Relaxed structures from a DFT study of a free-standing (101) film of 6 cation layers cut from tetragonal (P42/nmc) Hf0.5Zr0.5O2; indexed on a 3.6 × 3.6 × 5.2 Å cell, Hf and Zr in alternate planes, 1×2 cell, bare, doped with 2 La for Hf and 1 O vacancy per 90 Å² cell

They can include metastable forms, forms that only their symmetry keeps from distorting, and reference structures, such as a clean host or a free molecule. Many lattices were held, and may come from another functional. Learned potentials proposed many of the starting structures, and made any amorphous part.

A film (22 Hf, 2 La, 95 O and 24 Zr atoms), relaxed in r2SCAN+rVV10:
143
Lattice="7.1594 0 0 7.1594 12.5941 0 0 0 30.8" pbc="T T F"
O 0.226 0.169 7.01
O 3.803 0.179 7.009
O 6.959 6.459 6.998
O 10.568 6.484 7.019
O 5.269 3.69 7.268
O 8.864 3.697 7.264
O 9.088 9.983 7.272
O 12.661 9.993 7.264
Hf 3.484 4.637 7.891
Hf 7.064 4.625 7.889
Hf 7.296 10.923 7.888
Hf 10.881 10.935 7.895
Zr 1.636 1.415 7.963
Zr 5.214 1.426 7.968
Zr 5.565 7.703 7.959
Zr 9.153 7.732 7.975
O 7.077 2.289 8.54
O 7.282 8.571 8.549
O 3.491 2.269 8.567
O 10.876 8.575 8.57
O 5.274 5.83 8.802
O 8.847 5.836 8.792
O 9.09 12.129 8.796
O 12.664 12.128 8.796
O 3.51 4.412 9.945
O 7.084 4.417 9.947
O 7.28 10.711 9.942
O 10.845 10.71 9.952
O 1.711 1.659 10.222
O 5.319 1.673 10.215
O 5.486 7.95 10.233
O 9.05 7.969 10.22
Hf 3.511 2.53 10.812
Hf 7.098 2.551 10.813
Zr 8.997 5.666 10.84
Hf 7.263 8.846 10.817
Hf 10.854 8.831 10.816
Zr 12.524 11.965 10.845
Zr 5.409 5.672 10.855
Zr 8.956 11.967 10.851
O 3.584 0.267 11.408
O 10.776 6.552 11.428
O 7.153 0.223 11.468
O 7.214 6.523 11.469
O 5.318 3.769 11.7
O 8.905 3.78 11.692
O 9.035 10.066 11.704
O 12.62 10.077 11.693
O 3.503 2.353 12.884
O 7.134 2.354 12.88
O 7.221 8.649 12.889
O 10.862 8.65 12.884
O 5.387 5.922 13.188
O 9.015 5.886 13.215
O 8.984 12.225 13.184
O 12.501 12.197 13.198
Hf 3.596 0.505 13.786
Hf 7.159 0.469 13.75
Zr 5.397 3.624 13.77
Zr 8.963 3.635 13.782
Hf 7.2 6.768 13.755
Hf 10.772 6.8 13.784
Zr 8.966 9.934 13.774
Zr 12.562 9.923 13.788
O 7.201 10.832 14.326
O 7.156 4.511 14.36
O 3.615 4.416 14.452
O 10.754 10.721 14.451
O 1.731 1.723 14.649
O 5.333 1.759 14.619
O 9.036 8.051 14.604
O 5.459 8.019 14.658
O 3.617 0.285 15.82
O 7.048 0.32 15.822
O 7.303 6.615 15.815
O 10.747 6.561 15.827
O 8.9 3.892 16.123
O 12.646 10.201 16.121
O 5.46 3.824 16.213
O 8.879 10.139 16.183
Zr 1.781 1.603 16.679
Zr 5.327 1.595 16.718
Hf 3.604 4.665 16.733
Zr 5.419 7.894 16.705
Zr 9.044 7.887 16.683
Hf 10.762 10.967 16.727
Hf 7.185 4.799 16.757
Hf 7.178 11.113 16.76
O 10.821 8.823 17.014
O 3.527 2.502 17.144
O 7.176 2.323 17.491
O 5.459 6.004 17.498
O 7.215 8.613 17.491
O 8.922 12.308 17.49
O 9.017 5.981 17.6
O 12.462 12.277 17.624
O 10.761 10.768 18.842
O 3.596 4.531 18.853
O 7.357 4.543 18.912
O 7.001 10.852 18.917
O 5.197 1.846 19.021
O 9.241 8.147 19.005
O 5.315 8.29 19.226
O 1.833 1.959 19.359
Zr 9.113 5.883 19.627
Zr 7.343 8.902 19.637
Zr 7.018 2.618 19.716
Zr 12.432 12.138 19.662
La 5.496 5.863 19.815
La 8.934 12.15 19.794
Hf 3.562 2.77 20.069
Hf 10.79 9.039 20.132
O 7.585 6.877 20.597
O 6.814 0.482 20.677
O 3.836 0.595 20.792
O 5.406 3.66 20.791
O 10.669 6.843 20.789
O 8.877 9.939 20.81
O 9.292 4.341 20.92
O 11.995 10.619 21.002
O 6.564 8.881 21.609
O 7.523 2.64 21.796
O 3.437 2.666 22.134
O 8.962 12.278 22.17
O 5.636 5.902 22.271
O 10.627 8.86 22.302
Hf 7.179 7.288 22.733
Hf 7.303 0.807 22.763
Hf 10.991 6.753 22.838
Zr 9.067 10.255 22.834
Hf 3.451 0.738 22.866
Zr 5.473 3.706 22.857
Zr 8.976 3.938 22.9
Zr 12.51 9.984 22.916
O 8.938 6.198 22.991
O 6.828 11.358 23.223
O 5.425 1.504 23.345
O 10.881 11.266 23.53
O 3.791 4.74 23.583
O 5.362 7.976 23.735
O 8.151 8.792 23.73
O 1.798 1.613 23.771
O 7.144 4.168 23.802

A film (22 Hf, 2 La, 95 O and 24 Zr atoms), relaxed in r2SCAN+rVV10:
143
Lattice="7.1594 0 0 7.1594 12.5941 0 0 0 31" pbc="T T F"
O 0.3 0.206 6.978
O 10.455 6.492 6.978
O 3.687 0.297 7.15
O 7.073 6.582 7.138
O 5.303 3.724 7.318
O 8.813 3.747 7.295
O 12.596 10.045 7.302
O 9.095 10.075 7.28
Hf 7.068 4.682 7.914
Hf 10.836 10.984 7.902
Zr 1.644 1.423 7.98
Hf 3.459 4.701 7.961
Zr 9.084 7.704 7.973
Zr 5.557 7.836 8.026
Hf 7.288 11 7.954
Zr 5.179 1.544 8.055
O 7.28 8.751 8.527
O 3.459 2.435 8.587
O 10.821 8.558 8.633
O 7.078 2.256 8.657
O 5.2 5.91 8.784
O 12.725 12.215 8.805
O 8.918 5.844 8.866
O 8.977 12.152 8.877
O 7.04 4.47 9.931
O 10.864 10.776 9.923
O 3.543 4.486 10.065
O 7.206 10.778 10.07
O 5.519 8.024 10.208
O 8.968 7.996 10.238
O 1.755 1.686 10.297
O 5.241 1.711 10.262
Hf 7.254 8.896 10.831
Hf 10.813 8.86 10.828
Hf 3.486 2.612 10.86
Hf 7.088 2.596 10.858
Zr 5.382 5.71 10.863
Zr 9.005 5.749 10.929
Zr 8.92 12.034 10.921
Zr 12.511 11.998 10.863
O 10.79 6.713 11.328
O 7.122 0.355 11.449
O 7.177 6.53 11.546
O 3.567 0.232 11.562
O 5.406 3.82 11.746
O 8.815 3.821 11.721
O 9.121 10.092 11.713
O 12.465 10.088 11.75
O 7.232 8.725 12.845
O 3.527 2.446 12.886
O 7.102 2.379 13.007
O 10.776 8.652 13.023
O 5.283 6.01 13.192
O 9.087 6.016 13.173
O 8.872 12.199 13.22
O 12.57 12.216 13.251
Hf 3.564 0.517 13.802
Hf 7.149 0.515 13.79
Zr 5.387 3.676 13.819
Zr 8.935 3.66 13.817
Hf 7.176 6.803 13.763
Zr 8.979 9.912 13.776
Zr 12.507 9.933 13.802
Hf 10.769 6.85 13.938
O 7.169 4.674 14.12
O 10.737 10.87 14.355
O 3.577 4.574 14.468
O 7.172 10.72 14.485
O 1.888 1.74 14.63
O 5.141 1.77 14.684
O 5.612 8.045 14.705
O 8.807 8.018 14.692
O 7.117 0.567 15.827
O 3.475 0.313 15.906
O 7.194 6.561 15.991
O 8.663 3.721 16.141
O 10.793 7.047 16.067
O 5.671 3.737 16.178
O 9.286 9.855 16.431
O 12.197 9.864 16.418
Zr 1.751 1.595 16.712
Zr 5.349 1.627 16.756
Zr 5.528 7.834 16.831
Zr 8.872 7.78 16.775
La 3.594 4.701 16.899
La 7.16 11.016 16.883
Hf 10.72 11.161 16.932
Hf 7.199 4.757 17.094
O 3.513 2.379 17.474
O 7.234 8.676 17.555
O 12.423 12.334 17.713
O 7.136 2.199 17.765
O 8.883 5.945 17.809
O 5.52 5.971 17.833
O 8.981 12.367 17.861
O 10.79 10.772 18.933
O 9.253 8.206 19.035
O 5.276 8.426 19.045
O 7.247 4.422 19.122
O 3.639 4.584 19.231
O 7.03 10.9 19.256
O 5.142 1.689 19.393
O 1.764 1.767 19.704
Hf 7.342 8.882 19.77
Zr 12.375 12.088 19.792
Hf 6.974 2.507 19.879
Zr 5.505 5.684 19.931
Zr 9.095 5.865 19.993
O 7.237 6.8 19.997
Zr 8.731 12.129 19.999
Hf 3.511 2.723 20.125
Hf 10.809 9.056 20.123
O 10.964 6.809 20.545
O 6.911 0.435 20.661
O 8.962 10.144 20.74
O 3.475 0.134 20.76
O 5.43 3.798 20.813
O 9.197 4.078 21.029
O 12.256 10.378 21.034
O 7.139 8.697 21.81
O 7.303 2.619 21.958
O 8.984 6.471 22.047
O 5.648 6.003 22.063
O 3.709 2.407 22.155
O 10.596 8.783 22.174
O 8.645 12.222 22.242
Hf 11.028 6.828 22.676
Hf 3.282 0.425 22.809
O 12.412 12.476 22.797
Hf 7.032 0.828 22.902
Zr 5.613 3.797 22.932
Zr 8.709 9.956 22.902
Zr 9.074 3.649 22.986
Zr 12.318 10.094 23.023
Hf 7.278 7.067 23.056
O 3.682 4.815 23.441
O 7.41 4.814 23.577
O 10.486 10.984 23.599
O 5.338 7.97 23.692
O 6.978 10.717 23.651
O 1.811 1.703 23.752
O 5.932 2.209 24.002
O 8.513 8.265 24.022

A film (22 Hf, 2 La, 95 O and 24 Zr atoms), relaxed in r2SCAN+rVV10:
143
Lattice="7.1594 0 0 7.1594 12.5941 0 0 0 31" pbc="T T F"
O 4.001 0.138 7.002
O 7.349 0.35 7.009
O 6.721 6.328 6.977
O 5.262 3.693 7.305
O 8.846 3.74 7.323
O 10.677 6.553 7.257
O 9.071 9.997 7.33
O 12.735 10.113 7.32
Hf 10.919 10.938 7.883
Hf 7.314 11.091 7.9
Zr 5.252 1.456 7.957
Zr 1.595 1.572 8.021
Hf 3.495 4.564 7.987
Hf 7.034 4.629 8.029
Zr 5.458 7.519 8.017
Zr 9.185 7.831 8.136
O 3.502 2.293 8.503
O 7.232 8.36 8.632
O 10.909 8.748 8.644
O 7.047 2.408 8.652
O 9.088 12.254 8.749
O 8.739 5.895 8.85
O 12.868 12.223 8.904
O 5.299 5.72 8.985
O 7.578 10.6 9.917
O 10.859 10.916 9.93
O 3.368 4.371 9.985
O 1.731 1.748 10.236
O 7.115 4.449 10.151
O 5.271 1.757 10.313
O 5.372 7.882 10.33
O 9.127 8.017 10.325
Hf 7.175 8.788 10.74
Hf 10.859 9.047 10.845
Zr 8.966 12.009 10.812
Hf 7.109 2.529 10.946
Zr 8.927 5.608 10.907
Zr 12.463 12.186 10.908
Hf 3.484 2.566 11.004
Zr 5.431 5.709 11.058
O 7.186 0.283 11.376
O 3.509 0.38 11.519
O 12.67 10.188 11.528
O 7.217 6.662 11.552
O 10.711 6.301 11.673
O 8.885 3.74 11.839
O 5.244 3.83 11.86
O 9.418 10.228 11.877
O 7.315 8.892 12.814
O 11.246 8.516 12.872
O 7.038 2.329 12.989
O 3.497 2.372 13.054
O 12.518 12.325 13.165
O 8.905 12.277 13.349
O 8.847 5.834 13.357
O 5.489 6.035 13.399
Zr 12.554 10.014 13.587
Hf 10.671 6.702 13.771
Hf 7.236 7.046 13.806
Hf 3.562 0.505 13.938
Zr 8.919 3.622 13.94
Zr 8.914 10.121 13.893
Hf 7.135 0.536 14.021
Zr 5.365 3.634 13.956
O 9.143 8.095 14.438
O 10.872 10.841 14.434
O 3.562 4.551 14.487
O 7.061 10.95 14.455
O 7.136 4.297 14.65
O 1.692 1.747 14.817
O 5.247 1.744 14.812
O 5.971 8.463 14.882
O 7.247 6.565 15.891
O 3.887 6.665 15.912
O 3.46 0.359 15.993
O 7.036 0.485 16.059
O 8.985 10.232 16.103
O 8.954 3.844 16.27
O 5.363 3.904 16.296
Zr 5.595 7.722 16.753
La 9.218 7.968 16.825
Zr 5.311 1.61 16.913
Zr 3.573 4.671 16.903
Hf 7.175 4.721 16.9
O 11.651 9.448 16.917
Zr 1.727 1.657 16.952
La 6.91 10.935 16.962
Hf 10.532 11.181 17.029
O 3.564 2.532 17.385
O 7.061 2.541 17.55
O 9.046 5.82 17.75
O 7.146 8.645 17.757
O 5.575 5.986 17.864
O 12.231 12.244 17.851
O 8.911 12.341 17.873
O 3.718 4.618 19.033
O 10.28 10.505 18.953
O 7.261 4.615 19.103
O 1.814 2.239 19.153
O 5.225 1.823 19.265
O 9.179 7.942 19.311
O 6.929 10.734 19.397
O 5.319 8.055 19.587
Hf 7.064 2.637 19.841
Zr 9.058 5.771 19.783
Hf 7.288 8.764 19.869
Zr 8.812 11.834 19.941
O 7.194 0.522 19.965
Hf 3.555 2.76 20.009
Zr 5.504 5.789 19.98
Zr 12.531 12.211 20.01
Hf 10.742 8.91 20.295
O 3.358 0.363 20.46
O 7.373 6.732 20.655
O 5.435 3.874 20.792
O 10.788 6.562 20.813
O 8.873 9.945 20.92
O 9.175 4.105 21
O 11.963 10.428 21.039
O 7.228 2.388 21.875
O 6.815 8.929 21.919
O 5.371 0.182 22.033
O 3.683 2.448 22.043
O 8.652 12.246 22.051
O 5.621 5.92 22.268
O 10.576 8.686 22.334
Hf 3.296 0.499 22.594
Zr 5.583 3.631 22.921
O 9.001 6.185 22.86
Hf 3.825 6.679 22.886
Hf 7.207 7.148 22.897
Zr 9.092 3.732 22.985
Zr 12.351 9.923 23.003
Zr 8.692 10.127 22.991
Hf 7.049 0.743 23.109
O 10.601 11.133 23.489
O 3.776 4.612 23.582
O 6.871 11.129 23.6
O 1.848 1.624 23.677
O 7.306 4.36 23.677
O 5.326 7.968 23.817
O 5.756 1.925 24.023
O 8.264 8.534 23.995

A film (22 Hf, 2 La, 95 O and 24 Zr atoms), relaxed in r2SCAN+rVV10:
143
Lattice="7.1594 0 0 7.1594 12.5941 0 0 0 31.1" pbc="T T F"
O 0.266 0.166 7.003
O 10.411 6.472 7.003
O 3.648 0.27 7.164
O 7.04 6.568 7.177
O 5.268 3.713 7.334
O 8.784 3.745 7.307
O 9.067 10.032 7.325
O 12.564 10.001 7.346
Hf 7.036 4.655 7.935
Hf 10.806 10.968 7.938
Zr 1.619 1.395 7.998
Hf 3.424 4.677 7.982
Zr 9.061 7.681 8.009
Hf 7.257 10.974 7.985
Zr 5.15 1.523 8.068
Zr 5.535 7.814 8.075
O 7.052 2.245 8.647
O 3.424 2.417 8.592
O 7.255 8.72 8.599
O 10.791 8.505 8.695
O 5.167 5.886 8.815
O 12.673 12.188 8.82
O 8.893 5.826 8.908
O 8.956 12.128 8.897
O 7.019 4.45 9.953
O 10.837 10.736 9.955
O 3.516 4.465 10.084
O 7.162 10.771 10.093
O 5.215 1.71 10.246
O 1.723 1.674 10.302
O 5.489 7.976 10.274
O 8.936 7.951 10.328
Hf 3.463 2.585 10.876
Hf 7.051 2.567 10.877
Zr 5.354 5.668 10.881
Hf 10.786 8.841 10.88
Hf 7.218 8.896 10.876
Zr 12.477 11.961 10.889
Zr 8.967 5.727 10.964
Zr 8.873 12.047 10.95
O 7.069 0.358 11.445
O 3.547 0.239 11.547
O 10.767 6.65 11.451
O 7.134 6.454 11.638
O 8.808 3.796 11.745
O 9.051 10.102 11.721
O 5.38 3.778 11.759
O 12.441 10.067 11.788
O 3.527 2.431 12.909
O 7.202 8.678 12.889
O 7.095 2.38 13.007
O 10.674 8.634 13.036
O 8.849 12.29 13.191
O 5.257 5.847 13.273
O 9.033 5.917 13.26
O 12.543 12.225 13.266
Hf 3.537 0.51 13.801
Hf 7.112 0.532 13.831
Zr 5.346 3.666 13.845
Zr 8.921 3.674 13.832
Hf 7.122 6.763 13.838
Zr 8.961 9.869 13.766
Hf 10.757 6.788 13.912
Zr 12.498 9.927 13.887
O 7.143 4.591 14.33
O 10.664 10.901 14.304
O 7.21 10.749 14.468
O 3.544 4.431 14.632
O 5.447 7.976 14.606
O 1.857 1.785 14.685
O 5.213 1.751 14.712
O 8.742 8.003 14.727
O 3.458 0.341 15.906
O 7.171 0.559 15.882
O 10.618 6.639 15.99
O 7.157 6.534 16.067
O 12.335 10.137 16.118
O 5.451 3.841 16.262
O 8.809 3.799 16.275
O 9.436 9.754 16.481
Zr 1.768 1.617 16.73
Zr 5.339 1.65 16.766
Zr 8.807 7.701 16.787
Hf 3.531 4.622 16.92
La 7.26 11.016 16.892
Hf 10.784 11.18 16.878
La 5.249 7.9 16.992
Zr 7.158 4.691 17.08
O 3.535 2.492 17.291
O 7.116 2.366 17.686
O 7.294 8.729 17.674
O 12.464 12.363 17.696
O 8.999 5.887 17.781
O 5.275 5.735 17.94
O 9.085 12.349 17.926
O 11.115 10.559 18.808
O 3.355 4.353 18.973
O 9.439 8.161 19.018
O 7.326 4.481 19.166
O 5.123 1.724 19.275
O 7.044 10.933 19.318
O 5.48 8.223 19.495
O 1.696 1.797 19.66
Hf 6.905 2.581 19.843
Hf 7.538 8.893 19.795
Zr 12.373 12.072 19.764
Zr 9.202 5.758 19.935
Zr 5.675 5.866 19.95
O 7.452 6.803 20.012
Hf 3.506 2.676 20.149
Zr 8.643 12.211 20.063
Hf 10.896 9.032 20.199
O 3.815 6.664 20.602
O 3.474 0.199 20.72
O 6.832 0.514 20.686
O 5.327 3.901 20.695
O 9.08 10.21 20.683
O 9.323 4.046 21.089
O 12.229 10.456 21.125
O 7.331 8.667 21.824
O 7.241 2.736 21.897
O 5.734 6.011 22.115
O 3.88 2.398 22.176
O 9.046 6.344 22.192
O 10.586 8.755 22.21
O 8.622 12.271 22.24
Hf 3.913 6.807 22.709
Hf 3.301 0.465 22.801
Hf 7.031 0.95 22.897
Zr 5.579 3.82 22.887
Zr 8.715 9.953 22.937
O 12.425 12.532 22.926
Zr 9.066 3.808 23.036
Hf 7.358 7.063 23.124
Zr 12.303 10.134 23.096
O 3.739 4.823 23.512
O 10.468 11.026 23.613
O 1.824 1.794 23.67
O 7.418 4.846 23.668
O 5.381 8.012 23.683
O 6.986 10.677 23.672
O 6.016 2.303 24.029
O 8.556 8.296 24.097

A film (22 Hf, 2 La, 95 O and 24 Zr atoms), relaxed in r2SCAN+rVV10:
143
Lattice="7.1594 0 0 7.1594 12.5941 0 0 0 31.3" pbc="T T F"
O 3.967 0.172 7.017
O 6.748 6.292 7.106
O 10.726 6.662 7.226
O 7.217 0.4 7.355
O 9.185 10.117 7.411
O 12.69 10.259 7.403
O 5.14 3.67 7.478
O 8.851 3.667 7.615
Zr 5.22 1.383 7.947
Hf 7.364 10.932 8.029
Hf 6.932 4.614 8.141
Hf 3.447 4.804 8.118
Zr 5.534 7.647 8.084
Hf 10.962 11.046 8.119
Zr 9.224 7.933 8.158
O 7.298 8.641 8.262
Zr 1.505 1.6 8.364
O 10.964 8.769 8.757
O 8.907 6.001 8.913
O 9.096 12.221 8.919
O 3.536 1.991 8.981
O 6.904 2.452 8.964
O 5.233 5.799 9.04
O 12.535 12.306 9.153
O 7.342 10.685 10.034
O 3.349 4.35 10.107
O 7.173 4.634 10.205
O 10.789 10.842 10.228
O 5.623 8.07 10.301
O 9.001 8.228 10.276
O 1.571 1.646 10.546
O 5.348 1.635 10.95
Zr 8.953 11.964 10.95
Zr 9.022 5.705 11.023
Hf 10.895 8.882 10.983
Hf 3.476 2.534 11.058
Zr 5.487 5.855 11.122
Hf 7.292 8.933 11.128
Hf 7.025 2.778 11.152
O 10.802 6.735 11.207
Zr 12.44 12.128 11.187
O 7.275 6.71 11.704
O 3.417 0.315 11.869
O 8.854 3.804 11.946
O 5.353 3.977 11.893
O 12.589 10.1 11.889
O 9.058 10.139 12
O 7.227 12.482 11.95
O 10.834 8.631 13.099
O 7.246 8.75 13.14
O 6.937 2.3 13.189
O 3.622 2.58 13.151
O 9.174 6.11 13.23
O 5.302 6.16 13.313
O 12.453 12.212 13.594
Zr 12.554 9.931 13.935
O 9.06 12.055 13.904
Hf 7.238 0.433 14.049
Zr 8.997 3.726 14.047
Hf 7.263 6.813 13.964
Hf 3.587 0.717 14.096
Zr 5.375 3.735 14.061
O 7.223 4.717 14.128
Zr 9.041 9.945 14.05
Hf 10.782 6.888 14.217
O 1.774 1.789 14.699
O 3.539 4.716 14.726
O 7.132 10.665 14.783
O 8.954 7.968 14.919
O 5.558 8.053 14.955
O 10.875 10.45 14.96
O 5.099 1.96 15.059
O 6.949 0.448 16.118
O 5.524 4.43 16.126
O 3.604 0.24 16.156
O 7.276 6.582 16.16
O 8.813 3.998 16.285
O 10.808 6.861 16.366
O 9.159 9.735 16.781
Zr 3.626 4.697 17.042
Zr 5.549 7.68 16.977
Zr 8.896 7.72 17.019
Zr 5.293 1.421 17.079
La 1.719 1.628 17.112
O 12.117 9.567 17.177
La 7.062 10.869 17.205
Hf 10.675 11.022 17.196
Hf 7.164 4.731 17.33
O 3.783 2.752 17.419
O 6.803 2.709 17.78
O 8.988 5.815 17.959
O 7.208 8.425 17.986
O 12.337 12.182 18.033
O 5.541 5.966 18.141
O 9.005 12.056 18.075
O 3.712 4.641 19.262
O 9.351 7.965 19.309
O 10.693 10.598 19.292
O 1.806 2.339 19.449
O 5.126 1.718 19.504
O 7.286 4.637 19.455
O 6.967 10.633 19.632
O 5.439 7.997 19.903
O 7.204 0.458 20.029
Hf 6.979 2.55 20.045
Zr 9.158 5.755 20.017
Hf 7.412 8.707 20.102
Zr 8.852 11.776 20.128
Zr 12.466 12.089 20.19
Hf 3.56 2.774 20.312
Zr 5.539 5.781 20.27
Hf 10.845 8.897 20.519
O 3.32 0.345 20.714
O 5.407 3.83 21.013
O 7.562 6.756 20.952
O 10.801 6.592 21.075
O 8.984 9.882 21.068
O 9.298 4.18 21.328
O 12.081 10.351 21.364
O 7.214 2.325 22.053
O 5.389 0.153 22.205
O 6.964 8.93 22.18
O 3.707 2.417 22.33
O 8.638 12.161 22.262
O 5.696 5.926 22.453
O 10.598 8.666 22.595
Hf 3.29 0.447 22.816
Hf 3.895 6.673 23.148
Zr 5.645 3.564 23.161
Hf 7.294 7.136 23.164
Zr 8.737 10.069 23.193
Hf 7.058 0.676 23.307
Zr 9.19 3.735 23.271
O 9.085 6.167 23.268
Zr 12.413 9.907 23.288
O 10.638 11.116 23.717
O 3.886 4.596 23.84
O 1.846 1.572 23.877
O 7.355 4.309 23.895
O 6.889 11.109 23.861
O 5.402 7.925 24.054
O 5.795 1.874 24.253
O 8.302 8.542 24.283
